First-principles data

| crystal | system | observed | functional | optical permittivity ε<sub>opt</sub> |
|---|---|---|---|---|
| hexagonal cadmium selenide | structure from r2SCAN with the rVV10 vdW correction | electronic permittivity = 6.2 | r²SCAN | 6.36 |